Computed values

Q: What does r2SCAN+D3(BJ) give for the (100) surface of AlBP2 (Pmn21) (8.6 Å film)?
A: The ionization energy is 5.48 eV.

Task: estimate the r2SCAN+D3(BJ) result for the (1 0 0) facet of Cd5OS4 (I-4m2, #119) (8.1 Å film) (remark: doubtful: the cells may differ in a second way, such as a distortion that only some of them made, so their differences needn't come from the stated change).
Answer: ionization energy 6.03 eV

Task: estimate the hybrid DFT (HSE06) result for the (1 0 0) facet of barium metaniobate (Pbam, #55) (12.1 Å film).
Answer: ionization energy 6.80 eV

Task: estimate the DFT (PBEsol) result for the (11-20) surface of Hf2CSe (R3m) (5.1 Å film).
Answer: ionization energy 3.56 eV

Q: What does HSE06+D3 give for a sheet of Ga2Te5 (Cmc21) (2 layers) (remark: doubtful)?
A: The ionization energy is 5.15 eV.

Task: estimate the MS1 result for the (1 0 0) facet of Ag2KSbSe4 (I-42m, #121) (17.5 Å film).
Answer: ionization energy 4.91 eV

Q: What does optB88-vdW give for the (0 1 0) facet of TaLaN2O (Pmc2_1, #26) (11.3 Å film)?
A: The ionization energy is 4.91 eV.

Task: estimate the HISS+SOC result for the (010) surface of Ag2HgSiSe3Te (Cm) (16.7 Å film).
Answer: ionization energy 6.34 eV

Q: What does DFT (PBEsol) give for the (1 0 0) facet of Cd6S5Te (C2, #5) (6.3 Å film)?
A: The ionization energy is 5.58 eV.

Q: What does HISS give for the (11-20) facet of magnesium zirconate (R-3, #148) (5.3 Å film)?
A: The ionization energy is 8.45 eV.

Task: estimate the HSE06@PBE result for the (11-20) facet of thallium arsenic selenide (R3m, #160) (9.8 Å film).
Answer: ionization energy 5.05 eV

Task: estimate the HSE06+D3(BJ) result for a two-dimensional crystal of HfTeHI (R3m, #160) (1 layer) (remark: doubtful).
Answer: ionization energy 4.61 eV